Simulation summary

amorphous C:H (70 at.% C and 30 at.% H, 2.675 g/cc); r²SCAN+rVV10 (remark: a learned potential made the glass; the glass is under strong stress); pressure P: 23.2 GPa
amorphous SiB<sub>3.6</sub>C<sub>0.4</sub> (2.234 g/cc); r²SCAN+rVV10 (remark: a learned potential made the glass); pressure P: -7.1 GPa
amorphous BCN (atomic ratio B:C:N = 26:65:9, 2.812 g/cc); r²SCAN+rVV10 (remark: a learned potential made the glass); pressure P: 7.6 GPa
amorphous C67Si22H11 at 2.117 g/cm³; r²SCAN+rVV10 (remark: a learned potential made the glass); pressure P: -1.4 GPa
amorphous SiC:H (9 at.% Si, 59 at.% C and 32 at.% H, 2.151 g/cc); r²SCAN+rVV10 (remark: a learned potential made the glass); pressure P: 6.3 GPa
amorphous Si48N47H5 at 2.860 g/cm³; r²SCAN+rVV10 (remark: a learned potential made the glass); pressure P: -0.7 GPa
amorphous SiCN:H (22 at.% Si, 46 at.% C, 14 at.% N and 18 at.% H, 2.382 g/cc); r²SCAN+rVV10 (remark: a learned potential made the glass); pressure P: -0.4 GPa
amorphous BC:H (10 at.% B, 75 at.% C and 15 at.% H, 2.943 g/cc); r²SCAN+rVV10 (remark: a learned potential made the glass; the glass is under strong stress); pressure P: 21.1 GPa
amorphous SiN<sub>1.151</sub> (2.68 g/cc); r²SCAN+rVV10 (remark: a learned potential made the glass); pressure P: -7.5 GPa
amorphous SiC:H (32 at.% Si, 63 at.% C and 5 at.% H, 2.462 g/cc); r²SCAN+rVV10 (remark: a learned potential made the glass); pressure P: -1.0 GPa
amorphous BCN:H (46 at.% B, 15 at.% C, 10 at.% N and 29 at.% H, 2.484 g/cc); r²SCAN+rVV10 (remark: a learned potential made the glass; the glass is under strong stress); pressure P: 25.1 GPa
amorphous C:H (74 at.% C and 26 at.% H, 1.792 g/cc); r²SCAN+rVV10 (remark: a learned potential made the glass); pressure P: 0.2 GPa
amorphous SiCOH (atomic ratio Si:C:O:H = 58:19:7:16, 2.457 g/cc); r²SCAN+rVV10 (remark: a learned potential made the glass); pressure P: -0.4 GPa